DFT results

| compound | space group | case | theory | remark | result |
|---|---|---|---|---|---|
| PtAu3 | Pmmm | (110) surface, 9.3 Å film | TM | - | DOS within ~0.2 eV of EF 0.434 states/eV per atom |
| (10-10)-oriented CoSn8 surface | P-62m, #189 | film 13.9 angstroms in thickness | r2SCAN meta-GGA | - | calculated band-gap energy 0.00 eV |
| Ga2Al4N3P3 | Cm, #8 | P_Ga⁰ defect (4-fold site), 24-atom simulation cell, with respect to the elemental phases | DFT-LDA | doubtful: it includes the strain energy of another functional's geometry | E_f 2.05 eV |
| Mo8Ru | I4/mmm | - | r2SCAN meta-GGA | - | DOS within ~0.4 eV of EF 0.798 states/eV per atom |
| LaAuSi | P63/mmc, #194 | Cu_Au defect, 12.5% Cu-doped | DFT-LDA | - | DOS within ~0.4 eV of EF 0.613 states/eV per atom |
| ordered In0.25Ga0.75P0.5As0.5 | Cm, #8 | - | LAK | doubtful: it includes the strain energy of another functional's geometry | excess enthalpy over a mechanical mixture of Pmc21 In2PAs and Pmc21 Ga2PAs 28.82 meV atom⁻¹ |
| YCu2Bi2Te2O4 | I4/mmm, #139 | Cu_Te⁰ defect, cell size N_atoms = 33 | r2SCAN+D3(BJ) | - | mean outward NN displacement Δr around the defect -0.057 Å; largest host-atom relaxation distance 0.122 Å |
| Ba2CaCdTi2Se8 | Pm | - | r2SCAN meta-GGA | - | heat of formation -1.61 eV per atom |